Calculated properties

According to DFT-r2SCAN, Sr2Pd4Ga3Sn (P-4m2, No. 115) has a states at the Fermi level of 0.44 per eV per atom.

At the DFT-r2SCAN level, SrAg2Au4 (I4/mmm) shows a states at the Fermi level of 0.33 per eV per atom.

According to DFT-r2SCAN, TaPd5 (Cmmm, No. 65) has a states at the Fermi level of 0.47 per eV per atom.

At the DFT-r2SCAN level, Sr2CaLaPt (P4/mmm) shows a states at the Fermi level of 0.70 per eV per atom.

At the DFT-r2SCAN level, ZrRhAu2 (I4/mmm, No. 139) shows a states at the Fermi level of 0.29 per eV per atom.

At the DFT-r2SCAN level, CaMgAu (P4/nmm) shows a states at the Fermi level of 0.55 per eV per atom.

According to DFT-r2SCAN, Y2InSi (P21/m) has a states at the Fermi level of 0.64 per eV per atom.

At the DFT-r2SCAN level, La4Co3C5 (C2/m) shows a states at the Fermi level of 0.49 per eV per atom.

At the DFT-r2SCAN level, Ce3Si2 (P4/mbm, No. 127) shows a states at the Fermi level of 1.16 per eV per atom.

According to DFT-r2SCAN, Sr2MgCu3Ga4 (P-4m2, No. 115) has a states at the Fermi level of 0.51 per eV per atom.

At the DFT-r2SCAN level, Sc3Pd4In2 (P-3m1, No. 164) shows a states at the Fermi level of 0.61 per eV per atom.

According to DFT-r2SCAN, YbH2 (P63/mmc, No. 194) has a states at the Fermi level of 0.13 per eV per atom.

At the DFT-r2SCAN level, Pd5Te7 (C2/m, No. 12) shows a states at the Fermi level of 0.51 per eV per atom.

According to DFT-r2SCAN, Sc2Cu (Pnma, No. 62) has a states at the Fermi level of 0.64 per eV per atom.

At the DFT-r2SCAN level, Mg3RuAg2In3 (P-62m, No. 189) shows a states at the Fermi level of 0.42 per eV per atom.

At the DFT-r2SCAN level, PuGe3 (Pm-3m, No. 221) shows a states at the Fermi level of 0.79 per eV per atom.

According to DFT-r2SCAN, TaFeAs (Pnma, No. 62) has a states at the Fermi level of 0.54 per eV per atom.

At the DFT-r2SCAN level, NiPtCuZn (F-43m, No. 216) shows a states at the Fermi level of 0.20 per eV per atom.

At the DFT-r2SCAN level, Sc2Rh5P2 (P4/mmm, No. 123) shows a states at the Fermi level of 0.39 per eV per atom.

At the DFT-r2SCAN level, Hf2MnAu (P4/mmm, No. 123) shows a states at the Fermi level of 0.58 per eV per atom.

According to DFT-r2SCAN, Ca2PdIn8 (P4/mmm) has a states at the Fermi level of 0.39 per eV per atom.

According to DFT-r2SCAN, Mg8Ir2Bi (Cm, No. 8) has a states at the Fermi level of 0.32 per eV per atom.

At the DFT-r2SCAN level, PdCr3S6 (R-3) shows a states at the Fermi level of 0.38 per eV per atom.

According to DFT-r2SCAN, Nb6MoRh (Pm-3, No. 200) has a states at the Fermi level of 0.81 per eV per atom.

According to DFT-r2SCAN, LaPd3Ga9 (C2/m, No. 12) has a states at the Fermi level of 0.33 per eV per atom.

According to DFT-r2SCAN, CrZn7 (Fm-3m) has a states at the Fermi level of 0.28 per eV per atom.

According to DFT-r2SCAN, PaPuS3 (Pnma, No. 62) has a states at the Fermi level of 0.43 per eV per atom.

At the r2SCAN+rVV10 level, MgInTe2 (R-3m, No. 166) shows a states at the Fermi level of 0.25 per eV per atom.

According to DFT-r2SCAN, Sr2AgHfS5 (Cmc21) has a states at the Fermi level of 0.31 per eV per atom.

At the DFT-r2SCAN level, BaPt6Ga12 (R-3m, No. 166) shows a states at the Fermi level of 0.22 per eV per atom.

At the DFT-r2SCAN level, CuIn5 (I4/mcm, No. 140) shows a states at the Fermi level of 0.39 per eV per atom.

At the DFT-r2SCAN level, ScMn4As2 (P42/mnm, No. 136) shows a states at the Fermi level of 0.48 per eV per atom.